{"compound": "Pt2S2SeTe", "space_group": "Cm", "method": "LDA", "d_min(Te–first shell) [Å]": 2.629, "maximum first-shell Te–neighbour separation r_max [Å]": 2.641}
{"compound": "Cd2Zn6S6TeSe", "space_group": "#6", "method": "PBEsol", "d_min(Te–first shell) [Å]": 2.545, "maximum first-shell Te–neighbour separation r_max [Å]": 2.586}